Computed values

ωB97M-V//ωB97X-D3(BJ) predicts that gaseous GeCl3(OPh) (name: trichloro(phenoxy)germane) has a C 2p share of the orbital emptied by vertical ionization of 85 %, a O 2p share of the orbital emptied by vertical ionization of 10 % and a root-mean-square radius of the orbital emptied by vertical ionization of 1.9 Å. ωB97M-V//ωB97X-D3(BJ) predicts that gaseous Al(MeCp)Me2 (name: dimethyl(methylcyclopentadienyl)aluminium) has a C 2p share of the orbital emptied by vertical ionization of 90 % and a root-mean-square radius of the orbital emptied by vertical ionization of 2.3 Å. ωB97M-V//ωB97X-D3(BJ) predicts that gaseous Si(iPr)4 (name: tetraisopropylsilane) has a C 2p share of the orbital emptied by vertical ionization of 60 %, a H 1s share of the orbital emptied by vertical ionization of 20 %, a Si 3p share of the orbital emptied by vertical ionization of 16 % and a root-mean-square radius of the orbital emptied by vertical ionization of 2.4 Å. ωB97M-V//ωB97X-D3(BJ) gives gaseous ZnCpCl (name: chloro(cyclopentadienyl)zinc) a C 2p share of the orbital emptied by vertical ionization of 90 %, a Cl 3p share of the orbital emptied by vertical ionization of 5 % and a root-mean-square radius of the orbital emptied by vertical ionization of 1.9 Å.